{"compound": "gaseous Mo(NH2)3⁺", "system": "triplet, cation of: triamidomolybdenum", "method": "ωB97X-D3(BJ)", "minimum center–ligand bond length r(Mo–N) [Å]": 1.880, "largest Mo–N separation between centre and ligand [Å]": 1.885, "min ∠N-Mo-N [deg]": 112, "widest N–Mo–N angle [deg]": 123}
{"compound": "gaseous Mo(NtBu)2(NEt2)2", "method": "PBE0-D3(BJ)", "shortest Mo–N bond distance between the central atom and a ligand [Å]": 1.737, "max. Mo-N bond length (central atom to ligand) [Å]": 1.969, "q_IAO of the central Mo [e]": 1.39, "Q_Bader of the central Mo [e]": 2.30}